ZrAg on 3C-SiC(001) | r2SCAN with HSE06 band edges (remark: this method failed its lab check) | barrier height ΦBn: 0.48 eV | barrier height ΦBp: 1.74 eV
ZrNi₂Si₂ contact on AlGaN₂(0001) | r2SCAN with HSE06 band edges (remark: this method failed its lab check) | barrier height ΦBn: 1.23 eV | barrier height ΦBp: 2.95 eV
ErGa₃ contact on c-BN(110) | r2SCAN with HSE06 band edges (remark: this method failed its lab check; 4f levels left out) | barrier height ΦBn: 2.41 eV | barrier height ΦBp: 3.37 eV
YIr₂(111) (Fd3̄m)/LiO(0001) (P6₃/mmc) | r2SCAN+rVV10 with HSE06 band edges (remark: this method failed a lab check: a barrier's change between two metals on one substrate) | barrier height ΦBn: 1.81 eV | barrier height ΦBp: 2.56 eV
Pm-3m RuAl(100) on P-421m BaS3(001) | r2SCAN+rVV10 with HSE06 band edges (remark: this method failed a lab check: a barrier's change between two metals on one substrate) | barrier height ΦBn: 0.70 eV | barrier height ΦBp: 1.75 eV
ZrW₂(100) (Fd3̄m)/CdO(100) (Fm3̄m) | r2SCAN+rVV10 with HSE06 band edges (remark: this method failed a lab check: a barrier's change between two metals on one substrate) | barrier height ΦBn: -1.10 eV | barrier height ΦBp: 1.98 eV
TaB(010) (Cmcm)/As₂Te₃(100) (C2/m) | r2SCAN+rVV10 with HSE06 band edges (remark: this method failed a lab check: a barrier's change between two metals on one substrate) | barrier height ΦBn: 0.24 eV | barrier height ΦBp: 0.42 eV
Cu(001) bonded to tetragonal zirconia-structured HfO₂(001) | r2SCAN+rVV10 with HSE06 band edges | barrier height ΦBn: 1.71 eV
Ag contact on AlGaAs₂(001) | r2SCAN with HSE06 band edges (remark: this method failed a lab check: a barrier's change between two contacts on one III–V crystal; this method failed a lab check: a barrier's change between two nitrides or other such compounds on Si or Ge) | barrier height ΦBn: 1.14 eV | barrier height ΦBp: 0.60 eV
NbN contact on GaAs(110) | r2SCAN with HSE06 band edges (remark: this method failed a lab check: a barrier's change between two contacts on one III–V crystal; this method failed a lab check: a barrier's change between two nitrides or other such compounds on Si or Ge) | barrier height ΦBn: 0.74 eV | barrier height ΦBp: 0.49 eV; vs measured: NbN on GaAs: Schottky barrier for electrons = 0.73 eV (n-type, after 800 C 10 s anneal, I-V)
Tb contact on AlP(001) | r2SCAN with HSE06 band edges (remark: this method failed a lab check: a barrier's change between two contacts on one III–V crystal; this method failed a lab check: a barrier's change between two nitrides or other such compounds on Si or Ge; 4f levels left out) | barrier height ΦBn: 0.18 eV | barrier height ΦBp: 2.08 eV
Ti₂AlC(0001) (P6₃/mmc)/CaZrO₃(100) (Pnma) | r2SCAN+rVV10 with HSE06 band edges (remark: this method failed a lab check: a barrier's change between two metals on one substrate) | barrier height ΦBn: 0.71 eV | barrier height ΦBp: 4.92 eV